crystal  space group  method  result
Pu(SeO₃)₂  No. 14  hybrid DFT (HSE06)  computed Eg (direct) 2.79 eV
silver tin telluride Ag₆SnTe₄  No. 42  hybrid DFT (HSE06)  computed Eg (direct) 0.51 eV; computed Eg (with SOC) 0.23 eV; computed minimum direct band gap with spin-orbit coupling 0.39 eV